DFT results

| Crystal | Case | Theory | Remark | Result |
|---|---|---|---|---|
| dissociation of adsorbed AlH2(N(CH3)3) into adsorbed AlH(N(CH3)3) and an adsorbed H atom on the Al/Ru-terminated (110) surface of RuAl | - | rev-vdW-DF2 | this method missed its lab check | ETS − EIS, with the adsorbed reactant as initial state 0.02 eV |
| SiH2Cl2* → SiH2Cl* + Cl* on Si-terminated Mo3Si(110) with 8.9 Si/nm² preadsorbed | 1.35 nm² cell | rev-vdW-DF2 | this method missed its lab check on clean surfaces' barriers | ETS − EIS, with the adsorbed reactant as initial state 0.63 eV; reverse barrier referenced to the products adsorbed separately 1.52 eV; transition-state level on the energy profile, with the gas-phase reactant as zero 0.18 eV |
| the reaction Ta(CH3O)4(NH3)* → Ta(CH3OH)(CH3O)3(NH2)* on N-terminated ε-TaN(10-11) | - | optB88-vdW//rev-vdW-DF2 | the same calculation in rev-vdW-DF2 missed its lab check | ETS − EIS, with the adsorbed reactant as initial state 1.06 eV |
| reaction Si3H8* → SiH3SiH2* + SiH3* on Ni/Si-terminated NiSi(111) precovered with 1.9 (EtCp) per nm² | 1.54 nm² cell | RPBE//rev-vdW-DF2 | the barrier may be too high, as the path starts above the reactants' lowest state; the saddle has no imaginary mode on a rigid slab; an earlier saddle may be higher; the reactant is unbound in this method, so this means little | ETS − EIS, with the adsorbed reactant as initial state 0.60 eV |
| elementary step BH2I* + * → BHI* + H* on Mo(111) | - | r²SCAN+rVV10//rev-vdW-DF2 | the same calculation in rev-vdW-DF2 missed its lab check; the path may rise further; only an estimate, as no saddle converged; a reactant or product has no intact minimum; further bonds break past the saddle | ETS − EIS, with the adsorbed reactant as initial state 0.03 eV |
| reaction Cu(dmap)2* → Cu(CH3N(CH3)CH2CH(CH2)O)(dmap)* + H* on Al-terminated θ-CuAl2(001) precovered with 16.4 H per nm² | 1.83 nm² cell, dmap: 1-dimethylamino-2-propoxide | rev-vdW-DF2 | this method missed its lab check on clean surfaces' barriers; the surface itself rearranges; a bond is so stretched that an adsorbate may be little more than its pieces; the layer rearranges into a higher form than its reference, and a lower one may exist; an adsorbed state may be short-lived; it may split as it lands; the barrier may be far too high, as the path may not begin at the reactant's lowest pose; may include a further rebuilding of the surface | ETS − EIS, with the adsorbed reactant as initial state 3.45 eV |
| splitting of chemisorbed CH3CHCH into adsorbed CH3CCH and a hydrogen adatom on Si-terminated Mo5Si3(110) | - | r²SCAN+rVV10//rev-vdW-DF2 | the same calculation in rev-vdW-DF2 missed its lab check | ETS − EIS, with the adsorbed reactant as initial state 0.63 eV |
| decomposition of adsorbed Ir(acac)3 to adsorbed Ir(acac)2 and adsorbed acetylacetonate on the iridium (211) surface precovered with 4.4 aluminum atoms per square nanometer | 1.82 nm² cell, acac: acetylacetonate | rev-vdW-DF2 | this method missed its lab check on clean surfaces' barriers; DFT didn't follow the whole path | ETS − EIS, with the adsorbed reactant as initial state 1.01 eV; transition-state level on the energy profile, with the gas-phase reactant as zero -1.96 eV |